Computed values

- F in the Σ5 (001) twist grain boundary of FCC Ir, one solute atom per 0.74 nm²: PBEsol (remark: only its sign in r2SCAN was checked against measurements) Rice-Wang change in work of separation per solute atom, solute at its most stable site on either fracture surface (negative if embrittling) -3.25 eV
- H at the Σ13 (431)[-111] STGB in bcc Mo, one solute atom per 1.01 nm²: r2SCAN (remark: only its sign was checked against measurements) Rice-Wang change in work of separation per solute atom, solute at its most stable site on either fracture surface (negative if embrittling) -0.72 eV, solute-induced change in work of separation, with the solute at its most stable site on either fracture surface -0.11 J m-2
- Cu at the (11-23)[1-100] symmetric tilt grain boundary in hcp Ru, one solute atom per 0.83 nm²: RPBE (remark: only its sign in r2SCAN was checked against measurements) solute-induced change in the work of separation per solute atom in the Rice-Wang model, solute staying where cleavage leaves it (negative = embrittling) -0.80 eV
- Al-site S at the [001] symmetric tilt Σ5 (210) boundary in the L1₂ intermetallic Al3Sc, one solute atom per 1.12 nm²: PBEsol (remark: not checked against measurements) Rice-Wang change in work of separation per solute atom, solute at its most stable site on either fracture surface (negative if embrittling) -1.20 eV
- N in an interstitial site at the Al3Sc(111)–Ti(0001) coincidence boundary, one solute atom per 0.87 nm², matched at 1:4 surface cells, rotated by 0°, Ti strained by -1.6% and -1.6%: PBEsol (remark: the same calculation in r2SCAN missed its lab check; an idealized interface, with no sites tried inside the Ti; a lower, rearranged form isn't counted; the conductor would break within itself first) Δ(2γ_int) per solute atom in the Rice-Wang model, solute on the Al3Sc fracture surface (negative = embrittling) 1.19 eV
- Ge segregated at the Σ5 (210)[001] symmetric tilt grain boundary in fcc Cu, one solute atom per 0.86 nm²: r2SCAN (remark: only its sign was checked against measurements) solute-induced change in the work of separation per solute atom in the Rice-Wang model, solute staying where cleavage leaves it (negative = embrittling) -0.51 eV, change in work of separation per unit area (solute left in its as-cleaved position) -0.10 J m-2
- interstitial H at the Σ5 (210)[001] symmetric tilt grain boundary in CsCl-type RuAl, one solute atom per 1.19 nm²: RPBE (remark: not checked against measurements) Rice-Wang change in work of separation per solute atom, solute at its most stable site on either fracture surface (negative if embrittling) -0.73 eV
- Ta-segregated Cu(111)/Ru(0001) coincidence interface, one solute atom per 0.72 nm², matched at 13:12 surface cells, rotated by 16.1°, Ru strained by -2.7% and -2.7%: r2SCAN (remark: this method missed its lab check; an idealized interface, with no sites tried inside the Ru; the conductor would break within itself first) change in ideal work of separation per segregant atom, Rice-Wang thermodynamic model, segregant on the Cu fracture surface (negative if embrittling) 1.00 eV, ΔW_sep per unit area, solute staying with the Cu slab on separation 0.22 J m-2